SnNb3S6 (space group P6_3/mcm) / DFT-r2SCAN / first-neighbor distance r(Nb–S) 2.48 Å / first-neighbor distance r(Sn–S) 2.84 Å
Zn3Al2Se6 (space group R3) / DFT-r2SCAN / high-frequency dielectric constant ε∞ 5.79 / ionic contribution to the dielectric constant 3.00 / refractive index 2.41 / birefringence δ 0.029 / normal-incidence reflectivity from ε∞ 0.170 / electronic dipole polarizability 38.7 Å³ per formula unit
In2SiS3 (space group P-1) / HSE06 + SOC / intrinsic σ/τ at 900 K 0.00017 ×10¹⁸ per Ω m s
defect chalcopyrite cadmium gallium selenide / r2SCAN+rVV10 / average on-site force constant of Cd 91 N/m / average on-site force constant of Ga 158 N/m / average on-site force constant of Se 132 N/m